1. CdCs<sub>4</sub>F<sub>12</sub>Ni<sub>3</sub> [R-3m], neutral Vac<sub>Cs</sub> defect (site 2 of 2), cell size N<sub>atoms</sub> = 40: DFT (PBEsol) net spin magnetization integrated over the cell 13 μ_B, largest atomic spin magnetic moment 1.827 μ_B
2. FePd2Cu [I4/mmm]: r2SCAN meta-GGA ΔE<sub>f</sub> -0.17 eV per atom